DFT results

At the DFT-r2SCAN level, Al3 Cd1 P5 Si1 (space group P2₁, No. 4) shows a net moment of 0.0 μB/atom.